First-principles data

## hexagonal GaN, B-for-Ga substitution neighboring a Fe-for-Ga substitution, charge +1, spin 3, about C1 symmetry, nucleus: Ga with 4 N at 1.93 to 1.95 Å, 5.5 Å from the atom with the most spin
DD-PBE0 on HSE06 geometries results
remark: a state with opposed spins is lower; not HSE06's ground state
⁶⁹Ga quadrupole coupling constant: 12.7 MHz
spin density integrated over the atom's Voronoi cell: -0.004 electrons

## beta-Ga2O3, Ca-for-Ga substitution, charge 0, spin 1/2, on the Ga site with 6 O at a mean 2.00 Å, about C1 symmetry, nucleus: Ga with 6 O at 1.93 to 2.08 Å, 3.51 Å from the atom with the most spin
PBEsol on HSE06 geometries results
⁶⁹Ga quadrupole coupling constant: 8.08 MHz
spin density integrated over the atom's Voronoi cell: -0.001 electrons